MgNiC2O6 in R-3, no. 148 was studied in DFT-PBEsol, where its atomic volume equals 9 Å^3/atom.

Within DFT-PBEsol, Ti3SnO8 in P2, no. 3 is found to have an atomic volume of 11 Å^3/atom.

Within DFT (LDA), WCoNiCu in Pmmm, no. 47 is found to have an atomic volume of 12 Å^3/atom.

Within MACE-MPA-0 (machine-learned potential), Ta6MoW4Cu in Imm2, no. 44 is found to have an atomic volume of 17 Å^3/atom.